(OH + H)/Si₀.₅Ge₀.₅(100) (Si–OH and Ge–H on each dimer, alternate sides of the row), Si atom (in Cl3Si; bonded to 3 Cl, and to O of the surface) of reacted SiHCl3 (split into Cl3HOSi (with OH from the slab, with no bond to the surface) and H (on Si)), adsorption density 0.82 nm⁻² by r²SCAN+rVV10 (remark: one random arrangement of the alloy; other products may be lower) -> shortest Si–Cl bond length 2.03 angstrom, longest Si–Cl bond 2.04 angstrom, length of the Si-O bond to the substrate 1.60 angstrom, z − z(top heavy atom of the adsorbate-free surface) 1.8 angstrom